{"compound": "TiPt3Si4", "space_group": "Pm, monoclinic", "method": "PET-MAD-S 1.6 (machine-learned potential)", "volume [Å³/atom]": 15.2}
{"compound": "WRu", "space_group": "P4/mmm, tetragonal", "method": "DFT (PBEsol)", "volume [Å³/atom]": 14.5}